formula, system, theory, remark, "trap energy above the monoclinic ZrO2 valence band, +2/+1 transition [eV]"
O vacancy in the near-interface region of crystalline monoclinic ZrO2(001) on amorphous SiO2, "d = 6.2 Å from interface 2 into a-SiO2, local coordination 2 × Si", TASK, one site in one model; a metastable level in HSE06; includes a wider rearrangement of the stack; not converged with the cell's size; the same calculation in HSE06 missed its lab check, 2.77